## titanium phosphide TiP₂ [I4/mcm]
r²SCAN results
⟨V_Bader⟩(Ti): 9.4 Å^3
⟨V_Bader⟩(P): 17.9 Å^3

## MgCu2-type NdPt₂
r²SCAN results
⟨V_Bader⟩(Nd): 18.1 Å^3
⟨V_Bader⟩(Pt): 20.1 Å^3

## zirconium nickel palladium arsenide Zr₃NiPd₃As₄ [Pm]
r²SCAN results
⟨V_Bader⟩(Zr): 14.0 Å^3
⟨V_Bader⟩(Ni): 13.6 Å^3
⟨V_Bader⟩(Pd): 18.1 Å^3
⟨V_Bader⟩(As): 21.1 Å^3

## C₄H₉FNO₃P [P2₁2₁2₁]
r²SCAN+rVV10 results
⟨V_Bader⟩(C): 7.6 Å^3
⟨V_Bader⟩(H): 4.7 Å^3
⟨V_Bader⟩(P): 3.6 Å^3
⟨V_Bader⟩(O): 17.4 Å^3
⟨V_Bader⟩(N): 12.4 Å^3
⟨V_Bader⟩(F): 14.6 Å^3

## Co₄RhAl₅ intermetallic [P4/mmm]
r²SCAN results
⟨V_Bader⟩(Co): 17.9 Å^3
⟨V_Bader⟩(Rh): 20.9 Å^3
⟨V_Bader⟩(Al): 5.0 Å^3

## bismuth tin selenide BiSnSe₃ [P2₁/m]
r²SCAN+rVV10 results
⟨V_Bader⟩(Bi): 24.4 Å^3
⟨V_Bader⟩(Sn): 19.7 Å^3
⟨V_Bader⟩(Se): 33.0 Å^3

## PdAuZn4 [C2/m]
r²SCAN results
⟨V_Bader⟩(Pd): 17.3 Å^3
⟨V_Bader⟩(Au): 20.3 Å^3
⟨V_Bader⟩(Zn): 12.4 Å^3

## In3O3N [Ima2]
r²SCAN results
⟨V_Bader⟩(In): 13.2 Å^3
⟨V_Bader⟩(O): 14.1 Å^3
⟨V_Bader⟩(N): 14.4 Å^3

## Gd2SiAt2 [P-3m1]
r²SCAN+rVV10 results
⟨V_Bader⟩(Gd): 19.3 Å^3
⟨V_Bader⟩(Si): 35.1 Å^3
⟨V_Bader⟩(At): 49.4 Å^3

## barium calcium zinc fluoride BaCaZnF₆ [Imma]
r²SCAN results
⟨V_Bader⟩(Ba): 24.9 Å^3
⟨V_Bader⟩(Ca): 11.7 Å^3
⟨V_Bader⟩(Zn): 8.5 Å^3
⟨V_Bader⟩(F): 14.5 Å^3

## Sr₃Pd₅Al₆ intermetallic [Pmmn]
r²SCAN results
⟨V_Bader⟩(Sr): 18.9 Å^3
⟨V_Bader⟩(Pd): 32.2 Å^3
⟨V_Bader⟩(Al): 12.3 Å^3

## Cu₃AsS [P2₁/m]
r²SCAN results
⟨V_Bader⟩(Cu): 12.9 Å^3
⟨V_Bader⟩(As): 20.8 Å^3
⟨V_Bader⟩(S): 23.9 Å^3